Relaxed structures from a DFT study of these cases:
- P on Si's site with added H near the interface of HfO2 on Si(001)
- P on Si's site near the interface of HfO2 on Si(001)

They can include metastable forms and reference structures, such as a clean host or a free molecule. Learned potentials proposed many of the starting structures, and made any amorphous part.

A periodic cell (H4Hf39O90PSi103, charge +1), relaxed in r2SCAN:
237
Lattice="10.8885 0 0 0 10.8885 0 -0.3885 -0.5417 31.6355" pbc="T T T"
O 1.324 9.301 0.159
O 1.203 4.108 0.27
Si 7.641 8.344 0.364
Si 0.166 10.441 0.403
Si 5.365 10.683 0.419
Si 2.419 3.033 0.52
Si 7.456 3.135 0.723
Si 5.835 4.928 0.719
Si -0.009 5.147 0.651
Si 2.397 8.175 0.67
Si 1.252 1.27 1.666
Si 9.332 9.426 1.682
Si 6.55 1.292 1.833
Si 3.988 4.048 1.921
Si 9.315 3.975 1.914
Si 6.709 6.749 1.882
Si 3.938 9.454 1.859
Si 1.158 6.699 1.962
Si 10.738 2.55 3.13
Si 8.021 10.814 3.096
Si 2.562 -0.037 3.16
Si 5.29 8.073 3.209
Si 10.637 8.099 3.188
Si 5.23 2.6 3.277
Si 2.599 5.386 3.26
Si 8.063 5.42 3.281
Si 9.368 1.244 4.521
Si 1.203 3.958 4.516
Si 1.169 9.467 4.505
Si 6.676 9.457 4.511
Si 3.885 1.252 4.618
Si 6.647 4.003 4.561
Si 3.927 6.746 4.606
Si 9.398 6.746 4.642
Si 10.706 -0.097 5.904
Si 2.531 2.631 5.939
Si 8.027 2.625 5.893
Si 5.28 5.349 5.931
Si 10.773 5.338 5.915
Si 2.531 8.106 5.902
Si 7.996 8.107 5.927
Si 5.301 10.778 5.906
Si 1.167 1.265 7.274
Si 6.65 1.268 7.264
Si 3.91 3.99 7.294
Si 9.402 3.978 7.26
Si 1.219 6.711 7.291
Si 6.653 6.714 7.265
Si 3.927 9.422 7.262
Si 9.36 9.444 7.294
Si 2.555 -0.097 8.587
Si 7.992 -0.088 8.649
Si 5.285 2.623 8.634
Si 8.034 5.348 8.589
Si 5.269 8.031 8.624
Si 10.718 8.065 8.636
Si 10.742 2.636 8.662
Si 2.569 5.349 8.675
Si 3.885 1.254 9.965
Si 9.348 1.295 9.999
Si 6.671 4.014 9.955
Si 3.948 6.681 10.042
Si 9.373 6.676 9.989
Si 1.22 9.435 9.959
Si 6.618 9.395 9.973
Si 1.223 3.986 10.062
Si 5.187 -0.165 11.289
Si -0.131 -0.063 11.288
Si 7.96 7.998 11.318
Si 2.561 8.066 11.335
Si 2.613 2.6 11.427
Si 8.004 2.695 11.352
Si 5.351 5.31 11.398
Si 10.726 5.348 11.404
Si 6.587 1.224 12.511
Si 9.413 9.37 12.511
Si 1.164 1.284 12.747
Si 1.296 6.666 12.717
Si 4.073 3.907 12.81
Si 9.344 4.029 12.805
Si 6.633 6.688 12.806
Si 3.859 9.41 12.751
Si 8.013 -0.122 13.713
Si -0.121 8.114 13.931
Si 2.489 -0.086 14.106
P 5.424 2.366 14.145
Si -0.138 2.696 14.14
Si 2.706 5.315 14.123
Si 5.206 8.042 14.114
Si 8.041 5.416 14.229
Si 6.655 9.55 15.132
Si 9.112 1.326 15.151
Si 9.499 6.837 15.391
Si 1.06 9.476 15.424
Si 3.871 1.234 15.465
Si 1.275 4.081 15.523
Si 3.894 6.735 15.622
Si 7.105 2.318 15.96
Si 7.154 4.587 16.292
Si 10.212 -0.202 16.544
Si 8.078 8.349 16.467
Si 1.956 7.665 16.642
Si 5.452 -0.044 16.669
Si 0.326 5.897 16.713
Si 2.918 2.979 16.837
O 6.442 1.262 17.051
Si 5.106 5.331 17.19
O 9.12 9.537 17.193
H 8.195 4.899 17.318
O 4.08 4.02 17.432
O 6.966 7.643 17.38
O 10.534 0.504 17.984
H 2.204 8.052 18.047
O 4.982 9.942 17.951
O 2.367 2.291 18.203
O -0.02 5.473 18.227
O 5.527 5.894 18.663
Hf 5.941 8.058 19.101
Hf 9.207 10.294 19.306
Hf 0.986 1.468 19.445
O 7.703 9.039 19.416
O 1.644 10.359 19.515
O 3.861 7.977 19.607
Hf 3.643 10.071 19.712
O 10.561 2.907 19.755
O 8.053 0.961 19.853
O 4.355 1.116 19.948
O 8.548 6.212 19.856
O 5.981 3.108 20.034
Hf 10.09 4.922 19.973
Hf 3.973 3.217 20.283
O 10.106 8.803 20.289
O 2.499 4.607 20.481
Hf 6.82 5.013 20.516
O 5.47 9.759 20.616
O 8.5 3.835 20.677
O 10.467 0.443 20.759
Hf 6.249 0.893 20.803
O 6.506 7.2 20.806
O 2.082 2.03 21.047
O 4.814 5.11 21.142
Hf 3.316 6.667 21.155
Hf 8.39 7.919 21.19
Hf 9.191 2.062 21.382
O 0.344 5.334 21.533
Hf 0.834 9.634 21.473
O 1.503 7.703 21.586
O 2.921 10.13 21.623
O 7.602 9.969 21.887
O 7.292 1.978 22.193
O 4.057 2.903 22.281
Hf 1.64 3.863 22.283
O 9.129 6.397 22.416
O 4.384 7.727 22.351
O -0.24 2.876 22.547
O 6.909 4.964 22.541
O 5.224 0.483 22.663
Hf 3.178 0.899 22.772
O 10.158 8.788 22.83
Hf 5.69 9.143 22.777
O 3.006 5.48 22.946
Hf 0.149 6.817 23.007
O 1.06 -0.188 23.253
Hf 5.003 4.581 23.272
O 7.425 8.027 23.262
O 9.216 0.822 23.392
O 2.019 2.314 23.672
Hf 8.609 9.815 23.736
Hf 7.842 6.064 24.039
Hf 0.192 1.531 24.092
Hf 6.77 1.534 24.113
O 0.84 5.088 24.062
O 5.976 3.292 24.447
O 1.616 7.78 24.353
O 6.676 10.402 24.449
O 3.284 -0.21 24.508
O 5.729 6.053 24.523
O 9.922 6.708 24.844
O 4.964 8.64 24.764
Hf 2.597 6.043 24.964
O 3.661 4.298 25.103
O 8.54 4.468 25.226
Hf 1.645 9.618 25.29
O 0.247 2.907 25.546
O 5.115 1.373 25.603
O 8.871 9.662 25.715
O 0.706 0.443 25.793
O 7.995 1.558 25.768
Hf 10.509 4.847 25.779
O 7.645 7.094 25.859
Hf 4.772 10.316 25.916
Hf 5.668 7.303 26.117
Hf 4.388 3.043 26.417
O 3.651 6.879 26.496
O 1.402 5.705 26.56
Hf 9.404 7.81 26.589
O 0.344 8.749 26.748
O 3.044 9.528 26.798
Hf 7.796 3.328 26.858
O 5.943 4.238 26.909
O 6.222 9.237 27.062
Hf 8.009 -0.097 27.324
O 2.507 2.735 27.343
Hf 0.478 1.865 27.367
O 9.775 3.42 27.365
O 9.887 6.031 27.522
O 9.816 0.538 27.88
O 4.491 0.352 27.956
O 7.086 1.732 28.02
Hf 2.341 6.706 28.14
O 6.116 6.766 28.119
O 8.888 8.939 28.226
O 1.433 0.256 28.554
O 3.681 5.321 28.687
Hf -0.07 9.758 28.695
O 4.734 2.982 28.756
O 7.828 4.353 28.755
Hf 3.121 9.964 28.83
Hf 5.863 4.924 28.893
Hf 10.094 4.658 29.029
O 1.64 8.499 29.015
O 0.535 3.009 29.098
O 6.932 -0.411 29.203
Hf 2.513 3.648 29.16
O 1.203 5.401 29.193
O 4.372 8.459 29.236
Hf 6.36 8.508 29.188
Hf 5.634 1.198 29.289
O 7.483 7.332 30.469
O 10.215 10.237 30.532
O 4.427 -0.037 30.654
O 2.792 2.415 30.721
O 5.348 4.839 30.807
H 7.277 2.257 30.879
O 9.775 5.105 30.933
H 2.657 6.96 31.145
O 6.094 8.993 31.563

A periodic cell (H4Hf39O90PSi103, net moment 1 μB), relaxed in r2SCAN:
237
Lattice="10.8885 0 0 0 10.8885 0 -0.3885 -0.5417 31.6355" pbc="T T T"
O 1.335 9.342 0.163
O 1.197 4.145 0.278
Si 7.643 8.381 0.387
Si 0.167 10.474 0.402
Si 5.367 10.712 0.432
Si 2.412 3.07 0.546
Si 7.45 3.173 0.742
Si 5.835 4.969 0.723
Si 10.873 5.185 0.653
Si 2.398 8.214 0.695
Si 1.24 1.309 1.682
Si 9.331 9.475 1.7
Si 6.539 1.334 1.854
Si 9.308 4.023 1.93
Si 3.981 4.102 1.934
Si 6.699 6.792 1.898
Si 3.934 9.499 1.883
Si 1.143 6.742 1.976
Si 8.018 -0.023 3.12
Si 2.554 0.011 3.183
Si 10.73 2.599 3.151
Si 5.286 8.121 3.234
Si 10.632 8.148 3.212
Si 5.221 2.656 3.296
Si 2.591 5.438 3.281
Si 8.055 5.468 3.301
Si 1.195 4.01 4.541
Si 1.161 9.52 4.533
Si 6.669 9.511 4.538
Si 3.875 1.31 4.64
Si 9.36 1.301 4.552
Si 6.634 4.063 4.588
Si 3.917 6.802 4.633
Si 9.385 6.8 4.666
Si 5.292 -0.049 5.933
Si 10.702 -0.04 5.938
Si 8.012 2.686 5.922
Si 10.761 5.394 5.941
Si 2.524 8.165 5.934
Si 2.524 2.688 5.969
Si 5.274 5.416 5.968
Si 7.989 8.165 5.959
Si 1.16 1.326 7.314
Si 6.642 1.327 7.299
Si 9.376 4.047 7.29
Si 3.903 4.051 7.324
Si 1.206 6.769 7.32
Si 6.637 6.796 7.313
Si 3.914 9.493 7.296
Si 9.353 9.501 7.33
Si 2.548 -0.032 8.637
Si 8.022 5.429 8.631
Si 7.988 -0.027 8.687
Si 5.277 2.682 8.668
Si 10.712 2.697 8.682
Si 2.561 5.414 8.698
Si 5.258 8.132 8.677
Si 10.713 8.125 8.674
Si 3.886 1.317 10.018
Si 9.346 1.344 10.043
Si 6.66 4.082 9.982
Si 9.361 6.757 10.043
Si 1.21 9.493 10.007
Si 6.607 9.502 10.047
Si 1.193 4.047 10.062
Si 3.929 6.762 10.064
Si -0.14 -0.019 11.349
Si 5.211 -0.034 11.399
Si 2.55 2.661 11.414
Si 8.005 2.762 11.365
Si 5.319 5.389 11.394
Si 10.732 5.415 11.421
Si 2.554 8.137 11.38
Si 7.954 8.096 11.374
Si 6.584 1.416 12.649
Si 9.359 9.489 12.614
Si 3.935 4.036 12.748
Si 1.181 1.317 12.797
Si 9.37 4.062 12.798
Si 6.626 6.737 12.812
Si 1.253 6.756 12.758
Si 3.876 9.473 12.795
Si 7.989 0.046 13.81
Si 10.693 8.138 13.957
P 5.263 2.69 14.104
Si 2.659 5.401 14.112
Si 5.217 8.081 14.145
Si 2.537 -0.034 14.171
Si -0.131 2.724 14.167
Si 7.994 5.373 14.186
Si 6.682 9.596 15.144
Si 9.238 1.316 15.301
Si 9.463 6.763 15.421
Si 1.118 9.421 15.436
Si 3.972 1.32 15.527
Si 1.299 4.097 15.511
Si 6.565 4.006 15.563
Si 3.922 6.722 15.644
Si 8.109 8.345 16.42
Si 10.323 10.598 16.547
Si 5.561 -0.012 16.723
Si 0.336 5.871 16.71
Si 1.98 7.617 16.65
Si 7.665 2.286 16.75
Si 2.897 2.973 16.858
Si 5.114 5.194 17.09
O 9.178 9.481 17.193
O 6.624 1.117 17.323
O 6.971 7.654 17.317
O 4.011 4.009 17.57
H 8.324 2.921 17.921
O 4.973 9.912 17.928
O 10.586 0.421 18.012
H 2.177 8.043 18.054
O 2.337 2.261 18.216
O -0.009 5.409 18.221
O 5.751 5.727 18.502
Hf 5.976 7.999 19.025
Hf 9.233 10.224 19.297
Hf 0.998 1.39 19.444
O 7.717 8.979 19.397
O 1.671 10.286 19.534
O 3.913 7.884 19.564
Hf 3.676 10 19.687
O 10.582 2.835 19.773
O 8.585 6.145 19.841
O 8.09 0.896 19.864
O 4.334 1.06 19.924
O 5.984 3.006 20.025
Hf 10.124 4.855 19.962
Hf 3.953 3.166 20.208
O 10.114 8.738 20.302
Hf 6.837 4.948 20.429
O 2.487 4.553 20.471
O 8.511 3.771 20.646
O 5.493 9.72 20.598
O 6.519 7.115 20.723
O 10.49 0.373 20.773
Hf 6.255 0.887 20.761
O 2.095 1.972 21.049
O 4.822 5.055 21.04
Hf 3.342 6.615 21.128
Hf 8.383 7.843 21.16
Hf 9.216 2.005 21.37
O 0.355 5.279 21.538
Hf 0.863 9.579 21.47
O 1.529 7.645 21.572
O 2.957 10.068 21.623
O 7.623 9.902 21.878
O 7.317 1.934 22.172
O 4.057 2.878 22.237
Hf 1.668 3.809 22.274
O 4.43 7.667 22.317
O 9.148 6.355 22.412
O -0.219 2.824 22.549
O 6.909 4.95 22.481
O 5.249 0.465 22.632
Hf 3.203 0.865 22.735
Hf 5.701 9.118 22.747
O 3.044 5.433 22.925
O 10.197 8.743 22.852
Hf 0.17 6.769 22.996
Hf 5.03 4.53 23.216
O 7.419 7.965 23.231
O 1.086 -0.239 23.252
O 9.229 0.77 23.393
O 2.045 2.261 23.67
Hf 8.627 9.757 23.709
Hf 7.846 6.012 24.011
Hf 0.216 1.482 24.084
Hf 6.797 1.491 24.086
O 0.873 5.043 24.055
O 1.651 7.731 24.341
O 6.012 3.254 24.389
O 6.68 10.359 24.428
O 3.314 -0.25 24.485
O 5.736 5.996 24.508
O 4.977 8.593 24.748
O 9.946 6.66 24.835
Hf 2.629 5.991 24.945
O 3.678 4.238 25.089
O 8.556 4.424 25.209
Hf 1.67 9.579 25.263
O 0.262 2.863 25.538
O 5.136 1.345 25.584
O 8.874 9.62 25.699
O 0.738 0.403 25.79
O 8.006 1.517 25.76
Hf 10.526 4.807 25.765
O 7.662 7.051 25.834
Hf 4.798 10.28 25.888
Hf 5.685 7.26 26.094
Hf 4.387 2.994 26.414
O 1.422 5.66 26.543
O 3.671 6.833 26.486
Hf 9.422 7.775 26.567
O 0.362 8.711 26.728
Hf 7.807 3.291 26.842
O 3.068 9.492 26.781
O 5.947 4.187 26.895
O 6.241 9.202 27.045
Hf 8.023 -0.133 27.307
O 2.517 2.696 27.348
Hf 0.49 1.829 27.359
O 9.785 3.384 27.354
O 9.903 5.995 27.508
O 4.508 0.33 27.937
O 9.833 0.497 27.863
O 7.108 1.702 28.015
Hf 2.344 6.669 28.116
O 6.131 6.734 28.11
O 8.909 8.9 28.213
O 1.447 0.222 28.55
O 7.837 4.327 28.74
O 3.685 5.29 28.68
Hf -0.057 9.723 28.692
O 4.744 2.952 28.77
Hf 3.138 9.933 28.803
Hf 5.867 4.89 28.882
Hf 10.097 4.628 29.02
O 1.656 8.465 28.997
O 0.538 2.977 29.093
O 6.95 -0.443 29.188
Hf 2.513 3.623 29.163
O 1.21 5.37 29.181
O 4.397 8.449 29.244
Hf 6.379 8.48 29.178
Hf 5.65 1.167 29.279
O 7.496 7.358 30.496
O 10.221 10.238 30.519
O 4.442 -0.027 30.651
O 2.785 2.432 30.747
O 5.373 4.861 30.801
H 7.268 2.288 30.897
O 9.78 5.115 30.916
H 2.662 6.991 31.176
O 6.097 9.022 31.585

A periodic cell (H4Hf39O90PSi103, charge -1), relaxed in r2SCAN:
237
Lattice="10.8885 0 0 0 10.8885 0 -0.3885 -0.5417 31.6355" pbc="T T T"
O 1.335 9.346 0.16
O 1.197 4.152 0.275
Si 7.639 8.386 0.389
Si 0.165 10.477 0.403
Si 5.365 10.718 0.435
Si 2.409 3.075 0.552
Si 7.446 3.177 0.749
Si 5.833 4.975 0.725
Si 10.871 5.19 0.655
Si 2.396 8.219 0.703
Si 1.236 1.314 1.687
Si 9.329 9.479 1.704
Si 6.536 1.338 1.863
Si 9.307 4.028 1.935
Si 3.979 4.107 1.938
Si 6.696 6.797 1.902
Si 3.932 9.505 1.89
Si 1.139 6.747 1.983
Si 8.017 -0.019 3.13
Si 2.552 0.017 3.192
Si 10.728 2.604 3.161
Si 5.284 8.126 3.243
Si 10.629 8.153 3.22
Si 5.219 2.662 3.305
Si 2.589 5.442 3.289
Si 8.052 5.474 3.309
Si 1.16 9.525 4.545
Si 9.358 1.304 4.565
Si 1.194 4.014 4.553
Si 6.633 4.068 4.599
Si 3.915 6.806 4.645
Si 6.668 9.515 4.55
Si 3.871 1.316 4.652
Si 9.382 6.805 4.678
Si 5.29 -0.043 5.944
Si 8.011 2.691 5.934
Si 2.524 8.169 5.947
Si 10.701 -0.035 5.952
Si 2.522 2.692 5.983
Si 5.274 5.421 5.981
Si 10.76 5.399 5.954
Si 7.987 8.169 5.973
Si 1.16 1.329 7.331
Si 6.642 1.331 7.312
Si 3.903 4.056 7.339
Si 9.375 4.051 7.305
Si 1.206 6.773 7.334
Si 6.637 6.8 7.33
Si 3.913 9.498 7.311
Si 9.351 9.507 7.345
Si 8.024 5.434 8.644
Si 2.548 -0.03 8.65
Si 7.986 -0.021 8.698
Si 5.276 2.686 8.68
Si 10.71 2.7 8.697
Si 2.561 5.418 8.71
Si 5.258 8.137 8.69
Si 10.713 8.129 8.685
Si 3.885 1.319 10.033
Si 6.66 4.087 9.997
Si 1.21 9.496 10.021
Si 9.34 1.348 10.058
Si 1.194 4.052 10.074
Si 3.93 6.764 10.077
Si 9.363 6.76 10.058
Si 6.606 9.512 10.062
Si 5.213 -0.027 11.407
Si 10.746 -0.016 11.353
Si 2.55 2.667 11.42
Si 8.002 2.764 11.374
Si 5.317 5.394 11.401
Si 10.737 5.421 11.431
Si 2.553 8.137 11.389
Si 7.956 8.101 11.377
Si 9.364 9.488 12.621
Si 6.586 1.416 12.665
Si 1.182 1.319 12.801
Si 3.931 4.045 12.758
Si 9.372 4.067 12.804
Si 6.63 6.74 12.815
Si 1.26 6.755 12.774
Si 3.875 9.48 12.802
Si 7.994 0.045 13.793
Si 10.696 8.139 13.944
P 5.256 2.693 14.1
Si 2.664 5.402 14.111
Si 5.22 8.084 14.14
Si 2.534 -0.03 14.17
Si -0.129 2.728 14.166
Si 7.996 5.378 14.182
Si 6.682 9.609 15.132
Si 9.23 1.318 15.288
Si 9.469 6.769 15.41
Si 1.112 9.426 15.425
Si 3.97 1.32 15.531
Si 1.305 4.104 15.512
Si 6.56 4.009 15.551
Si 3.927 6.718 15.64
Si 8.115 8.354 16.39
Si 10.32 10.604 16.52
Si 1.981 7.621 16.626
Si 5.566 -0.006 16.709
Si 7.659 2.287 16.727
Si 0.34 5.882 16.689
Si 2.908 2.984 16.851
Si 5.122 5.194 17.074
O 9.178 9.489 17.185
O 6.619 1.125 17.327
O 6.989 7.659 17.308
O 4.026 4.01 17.592
H 8.326 2.925 17.893
O 4.985 9.912 17.927
O 10.59 0.427 17.996
H 2.186 8.055 18.028
O 2.353 2.289 18.233
O -0.014 5.42 18.207
O 5.764 5.734 18.491
Hf 5.978 8.006 18.992
Hf 9.231 10.229 19.271
Hf 0.992 1.393 19.417
O 7.71 8.991 19.394
O 1.67 10.293 19.527
O 3.913 7.891 19.557
Hf 3.677 10.003 19.668
O 10.581 2.841 19.764
O 8.586 6.159 19.838
O 8.086 0.898 19.854
O 4.322 1.067 19.919
Hf 10.123 4.863 19.937
O 5.97 3.012 20.017
Hf 3.935 3.174 20.157
O 10.107 8.748 20.292
Hf 6.827 4.961 20.401
O 2.475 4.563 20.456
O 8.502 3.779 20.614
O 5.483 9.736 20.599
Hf 6.248 0.905 20.744
O 6.512 7.128 20.705
O 10.486 0.381 20.759
O 2.082 1.976 21.037
O 4.811 5.067 21.016
Hf 3.339 6.625 21.11
Hf 8.374 7.85 21.144
Hf 9.214 2.017 21.344
O 0.345 5.283 21.527
Hf 0.858 9.589 21.455
O 1.521 7.653 21.562
O 2.953 10.077 21.613
O 7.61 9.912 21.879
O 7.319 1.946 22.155
O 4.037 2.896 22.208
Hf 1.665 3.812 22.253
O 4.424 7.672 22.308
O 9.14 6.364 22.409
O -0.226 2.828 22.539
O 6.899 4.965 22.461
O 5.248 0.49 22.624
Hf 3.202 0.882 22.709
Hf 5.692 9.128 22.73
O 10.188 8.749 22.845
O 3.038 5.439 22.913
Hf 0.164 6.773 22.982
O 1.075 -0.239 23.246
Hf 5.022 4.534 23.188
O 7.405 7.969 23.224
O 9.217 0.775 23.394
O 2.04 2.265 23.658
Hf 8.619 9.759 23.698
O 0.866 5.049 24.046
Hf 7.833 6.017 23.997
Hf 0.21 1.487 24.069
Hf 6.797 1.498 24.066
O 1.647 7.735 24.333
O 6.006 3.257 24.357
O 6.663 10.366 24.424
O 3.313 -0.24 24.469
O 5.725 5.996 24.499
O 4.967 8.594 24.74
O 9.941 6.664 24.828
Hf 2.624 5.992 24.931
O 3.669 4.238 25.08
O 8.547 4.429 25.201
Hf 1.668 9.589 25.243
O 0.252 2.867 25.527
O 5.133 1.358 25.581
O 8.858 9.623 25.692
O 0.736 0.411 25.781
O 7.994 1.521 25.756
Hf 10.518 4.812 25.755
O 7.654 7.053 25.825
Hf 4.798 10.288 25.871
Hf 5.677 7.263 26.084
Hf 4.373 2.998 26.41
O 1.416 5.661 26.533
O 3.664 6.832 26.479
Hf 9.417 7.781 26.555
O 0.353 8.721 26.712
Hf 7.799 3.292 26.835
O 3.065 9.499 26.766
O 5.939 4.185 26.887
O 6.233 9.205 27.039
Hf 8.013 -0.13 27.3
Hf 0.481 1.832 27.349
O 2.506 2.699 27.345
O 9.778 3.388 27.346
O 9.897 6 27.501
O 4.504 0.334 27.93
O 9.826 0.499 27.855
O 7.108 1.706 28.016
Hf 2.336 6.666 28.106
O 6.121 6.736 28.106
O 8.905 8.902 28.206
O 1.441 0.225 28.541
O 7.83 4.332 28.733
O 3.677 5.289 28.676
Hf -0.064 9.725 28.685
O 4.737 2.954 28.767
Hf 3.132 9.935 28.785
Hf 5.858 4.891 28.878
Hf 10.088 4.631 29.015
O 1.649 8.464 28.981
O 0.527 2.978 29.087
O 6.944 -0.443 29.181
Hf 2.502 3.623 29.163
O 1.202 5.37 29.173
O 4.389 8.454 29.239
Hf 6.371 8.481 29.176
Hf 5.644 1.168 29.277
O 7.49 7.364 30.494
O 10.223 10.236 30.515
O 4.445 -0.02 30.65
O 2.777 2.435 30.747
O 5.376 4.863 30.798
H 7.258 2.289 30.901
O 9.781 5.115 30.912
H 2.658 6.997 31.182
O 6.092 9.026 31.581

A periodic cell (H4Hf39O90PSi103, charge -1), relaxed in r2SCAN:
237
Lattice="10.8885 0 0 0 10.8885 0 -0.3885 -0.5417 31.6355" pbc="T T T"
O 1.317 9.314 0.148
O 1.184 4.119 0.257
Si 7.631 8.356 0.367
Si 0.158 10.454 0.395
Si 5.354 10.691 0.416
Si 2.402 3.048 0.524
Si 10.865 5.162 0.645
Si 7.438 3.151 0.727
Si 5.823 4.948 0.713
Si 2.386 8.19 0.677
Si 1.237 1.285 1.668
Si 9.321 9.446 1.679
Si 6.532 1.306 1.834
Si 9.301 3.994 1.915
Si 3.968 4.077 1.914
Si 6.694 6.767 1.884
Si 3.925 9.472 1.866
Si 1.139 6.715 1.963
Si 10.724 2.569 3.136
Si 8.009 10.832 3.101
Si 2.547 -0.018 3.167
Si 5.278 8.091 3.219
Si 10.622 8.119 3.191
Si 5.205 2.626 3.268
Si 2.582 5.407 3.268
Si 8.046 5.438 3.287
Si 9.353 1.263 4.53
Si 1.188 3.978 4.528
Si 1.153 9.487 4.513
Si 6.664 9.477 4.522
Si 3.869 1.282 4.62
Si 6.618 4.026 4.559
Si 3.911 6.767 4.618
Si 9.381 6.768 4.649
Si 5.288 -0.077 5.909
Si 10.695 -0.075 5.92
Si 7.992 2.645 5.888
Si 5.265 5.374 5.95
Si 10.753 5.359 5.927
Si 2.516 8.13 5.914
Si 7.984 8.127 5.945
Si 2.519 2.655 5.956
Si 9.348 4.004 7.248
Si 1.149 1.292 7.294
Si 6.64 1.286 7.286
Si 3.9 4.011 7.316
Si 1.207 6.73 7.304
Si 6.632 6.748 7.291
Si 3.911 9.465 7.263
Si 9.352 9.463 7.316
Si 2.551 -0.064 8.612
Si 10.683 2.667 8.64
Si 8.005 5.366 8.614
Si 5.248 8.092 8.635
Si 7.987 -0.07 8.681
Si 5.28 2.639 8.661
Si 2.555 5.375 8.693
Si 10.712 8.081 8.659
Si 3.879 1.282 10.003
Si 9.345 1.317 10.027
Si 1.165 3.99 10.023
Si 6.652 4.032 9.998
Si 3.957 6.719 10.041
Si 9.36 6.687 10.01
Si 6.606 9.43 10.02
Si 1.222 9.453 9.98
Si -0.122 -0.045 11.317
Si 7.948 7.997 11.35
Si 5.216 -0.093 11.364
Si 2.55 2.668 11.371
Si 7.991 2.701 11.393
Si 5.275 5.318 11.401
Si 10.725 5.362 11.417
Si 2.569 8.088 11.355
Si 9.392 9.401 12.53
Si 6.588 1.298 12.656
Si 3.963 3.916 12.745
Si 1.272 6.712 12.737
Si 1.214 1.294 12.754
Si 9.37 4.014 12.827
Si 6.633 6.636 12.819
Si 3.893 9.421 12.776
Si 8.033 -0.088 13.759
Si -0.13 8.153 13.924
Si 2.685 5.328 14.044
Si 2.572 -0.049 14.146
Si 5.247 8.022 14.124
Si -0.089 2.674 14.16
Si 8.05 5.357 14.269
P 5.62 2.441 14.361
Si 6.71 9.523 15.148
Si 9.246 1.243 15.213
Si 9.55 6.796 15.376
Si 1.167 9.421 15.422
Si 4.02 1.245 15.51
Si 1.349 4.066 15.512
Si 3.968 6.637 15.593
Si 7.224 2.088 16.078
Si 7.244 4.401 16.334
Si 8.153 8.305 16.443
Si 10.345 10.593 16.534
Si 2.056 7.588 16.603
Si 5.54 -0.098 16.726
Si 0.394 5.869 16.683
Si 2.99 2.957 16.846
Si 5.209 5.245 17.171
O 9.203 9.482 17.201
O 6.591 1.09 17.281
H 8.244 4.869 17.354
O 7.043 7.619 17.385
O 4.132 3.988 17.539
O 10.603 0.454 17.988
H 2.263 8.029 18.002
O 5.018 9.843 17.981
O 2.411 2.315 18.249
O 0.023 5.477 18.214
O 5.619 5.862 18.647
Hf 5.977 8.03 19.046
Hf 9.231 10.272 19.272
Hf 1.007 1.436 19.413
O 7.717 9.033 19.42
O 1.678 10.332 19.528
O 3.895 7.938 19.614
O 10.591 2.885 19.749
Hf 3.676 10.029 19.699
O 8.088 0.94 19.86
O 4.352 1.092 19.928
Hf 10.119 4.91 19.925
O 8.582 6.212 19.863
O 5.981 3.071 20.038
Hf 3.958 3.197 20.183
O 10.123 8.794 20.282
O 2.499 4.592 20.463
Hf 6.83 5.012 20.464
O 8.508 3.819 20.613
O 5.484 9.763 20.637
O 10.493 0.426 20.754
Hf 6.261 0.917 20.766
O 6.525 7.195 20.793
O 2.091 2.004 21.039
O 4.821 5.099 21.096
Hf 3.336 6.649 21.135
Hf 8.403 7.904 21.173
Hf 9.214 2.059 21.34
O 0.346 5.311 21.518
Hf 0.854 9.621 21.457
O 1.514 7.684 21.577
O 2.944 10.113 21.629
O 7.618 9.949 21.897
O 7.324 1.98 22.167
O 4.048 2.909 22.228
Hf 1.662 3.837 22.251
O 4.402 7.701 22.348
O 9.14 6.383 22.422
O -0.224 2.856 22.538
O 6.915 4.965 22.504
O 5.254 0.512 22.648
Hf 3.21 0.908 22.728
Hf 5.704 9.132 22.744
O 10.167 8.767 22.826
O 3.021 5.456 22.931
Hf 0.161 6.795 22.987
Hf 5.016 4.556 23.221
O 1.059 -0.223 23.259
O 7.426 8.006 23.262
O 9.215 0.809 23.406
O 2.037 2.292 23.66
Hf 8.621 9.793 23.72
Hf 7.841 6.046 24.017
Hf 0.207 1.512 24.071
Hf 6.796 1.519 24.075
O 0.853 5.072 24.051
O 1.635 7.759 24.343
O 5.999 3.274 24.394
O 6.671 10.39 24.442
O 3.304 -0.214 24.482
O 5.729 6.025 24.509
O 9.937 6.691 24.839
O 4.969 8.62 24.753
Hf 2.612 6.018 24.941
O 3.67 4.268 25.089
O 8.548 4.45 25.214
Hf 1.663 9.612 25.253
O 0.252 2.89 25.531
O 5.13 1.372 25.592
O 8.862 9.643 25.709
O 0.727 0.433 25.785
O 7.994 1.538 25.768
Hf 10.518 4.833 25.762
O 7.652 7.068 25.851
Hf 4.793 10.307 25.883
Hf 5.674 7.285 26.094
Hf 4.382 3.02 26.409
O 1.414 5.682 26.545
O 3.66 6.856 26.484
Hf 9.413 7.797 26.57
O 0.35 8.742 26.722
Hf 7.801 3.308 26.84
O 3.059 9.519 26.774
O 5.944 4.208 26.895
O 6.23 9.222 27.052
Hf 8.011 -0.114 27.312
Hf 0.48 1.85 27.35
O 2.508 2.716 27.339
O 9.778 3.405 27.352
O 9.899 6.018 27.511
O 4.503 0.344 27.938
O 9.823 0.52 27.863
O 7.101 1.721 28.025
Hf 2.345 6.688 28.118
O 6.116 6.75 28.108
O 8.902 8.922 28.216
O 1.44 0.243 28.542
O 7.832 4.344 28.739
O 3.682 5.302 28.674
Hf -0.064 9.743 28.682
O 4.736 2.967 28.76
Hf 3.128 9.952 28.796
Hf 5.865 4.907 28.88
Hf 10.095 4.645 29.016
O 1.644 8.483 28.99
O 0.534 2.995 29.086
O 6.938 -0.429 29.194
Hf 2.509 3.635 29.155
O 1.207 5.386 29.181
O 4.371 8.447 29.224
Hf 6.357 8.493 29.177
Hf 5.641 1.183 29.282
O 7.479 7.341 30.471
O 10.219 10.239 30.514
O 4.426 -0.039 30.639
O 2.777 2.419 30.724
O 5.36 4.853 30.794
H 7.254 2.272 30.878
O 9.772 5.112 30.914
H 2.648 6.972 31.154
O 6.081 8.998 31.557
